Compound	System	Method	Remark	Infrared intensity per cell for polarization perpendicular to the surface [km/mol]
α-cristobalite SiO2(101) with a single-silanol density of 4.9 nm⁻²	band of the torsion of OH bonded to Si (2 modes per cell) at the reacting site before the step O-HfCl3* + glycol → O-HfCl2(OCH2CH2OH)* + HCl (earlier: HfCl4 binds at O-H and loses Cl as HCl), 1.6 nm² supercell	r2SCAN+rVV10	not checked against measurements; less sure, as it couples to atoms that were held	20